crystal  space group  case  functional  remark  result
L12 TaIr3  Pm-3m  (311) surface, 4.7 Å film  r2SCAN  -  near-Fermi-level density of states (DOS, window half-width ≈ 0.2 eV) 0.808 states/eV per atom
CoNi3Rh12  P4/mmm, no. 123  Ir substituting for Rh (Ir(Rh)) (site 1 of 5), 8.33% Ir  vdW-DF  doubtful  total spin moment m_s of the cell 7.562 μB
CuTe2Zr6  P31m, no. 157  Se substituting for Te (Se(Te)), 1 in 12  SG4  doubtful: it includes the strain energy of another functional's geometry  substitutional energy -0.4 eV
Fe2MnNi3  Amm2, no. 38  -  BLYP  -  calculated band-gap energy 0.0 eV
CdMg2Te4Zn  R3m, no. 160  neutral Mg antisite on the Cd site (Mg(Cd)), 32-atom cell, from the pure elements  AM05  doubtful: it includes the strain energy of another functional's geometry  formation energy E_f -0.8 eV
Co3Fe5Pt8  Pm, no. 6  neutral Pt monovacancy (V(Pt)) (site 6 of 8), 32-atom cell  HSE06  -  near-Fermi-level density of states (DOS, window half-width ≈ 0.4 eV) 0.318 states/eV per atom; spin polarization near E_F -30.29 %; total spin moment m_s of the cell 52.03 μB; maximum local spin moment 3.563 μB
NiPPt5  P4/mmm, no. 123  Sb substituting for P (Sb(P)), 1 in 4  PBEsol  not the ground state; doubtful  near-Fermi-level density of states (DOS, window half-width ≈ 0.4 eV) 1.149 states/eV per atom
Fe4Ge2Y  -  thin (100)-oriented layer, about 7 Å thick, with Pb for the outermost Ge  HSE06  -  near-Fermi-level density of states (DOS, window half-width ≈ 0.2 eV) 0.425 states/eV per atom; spin polarization near E_F -8.12 %; maximum local spin moment 3.043 μB
Co2GaNb2Sb  I-42d, no. 122  vanadium substituting for Nb, 1 in 8  r2SCAN  -  lattice parameter along the a axis 5.796 angstrom; c-axis lattice parameter 11.56 angstrom; doped-site bond distance d_avg, averaged over the 10 nearest neighbours 2.711 angstrom; ΔV_atom/V_atom -1.047 %
As4GaIn3  Amm2, no. 38  -  HSE06  -  mean bond length at the Ga site for 4-fold coordination 2.515 angstrom
Ge9Si2Sn5  Cm, no. 8  neutral Sn antisite on the Ge site (Sn(Ge)) (site 7 of 9), 48-atom cell  HSE03  -  near-Fermi-level density of states (DOS, window half-width ≈ 0.4 eV) 0.060 states/eV per atom
Mg4SeTe3  R3m, no. 160  Br substituting for Se (Br(Se)), 1 in 4  AM05  doubtful  calculated maximum gap around the Fermi energy 1.906 eV
Ta5Ru6Ni  Immm  (001) surface, 6.4 Å film  PBEsol  -  calculated band-gap energy 0.0 eV
K2TlFeO4  I-4  Pb substituting for Fe, 1 in 4  LDA+U  not the ground state  total spin moment m_s of the cell 14.08 μB; maximum local spin moment 4.082 μB
Ca3Ag2  P4/mbm  (100) surface, 12.0 Å film  vdW-DF-cx  -  calculated band-gap energy 0.0 eV
B4CoFe3  Cm, no. 8  -  PBEsol  -  bulk modulus B_0 274 GPa
AsIrZr  P31m, no. 157  Si substituting for As (Si(As)) (next to 3 Ir and 6 Zr), 1 in 9  HSE06  doubtful: the average over energy may be far from the value at the Fermi level itself, and can even change the other way  near-Fermi-level density of states (DOS, window half-width ≈ 0.4 eV) 0.426 states/eV per atom
AsBa3Be3H3P2  R3, no. 146  -  HSE06  -  ΔE_f -0.8 eV atom⁻¹
LaIrZn  P-6m2  (11-20) surface, 10.8 Å film  HSEsol  -  work function Φ 3.3 eV
MnNbPt14  P4/mmm, no. 123  neutral Pt monovacancy (V(Pt)) (site 3 of 5), 32-atom cell, from the pure elements  PET-OMat-S (machine-learned potential)  -  formation energy E_f 1.6 eV
(010) CuPS surface  Pnma, no. 62  5.3 Å film  LDA  -  E_vac − E_CBM 4.0 eV
Sb4SeTe5  Imm2  -  PBEsol  -  near-Fermi-level density of states (DOS, window half-width ≈ 0.2 eV) 0.638 states/eV per atom
CoGe2Sr  R-3m, no. 166  neutral Co monovacancy (V(Co)), 32-atom cell  r2SCAN+rVV10  -  near-Fermi-level density of states (DOS, window half-width ≈ 0.4 eV) 0.494 states/eV per atom; spin polarization near E_F -34.75 %; maximum local spin moment 1.018 μB
(100) In2Sn surface  C2/m, no. 12  10.0 Å film  PBEsol  doubtful  near-Fermi-level density of states (DOS, window half-width ≈ 0.2 eV) 0.466 states/eV per atom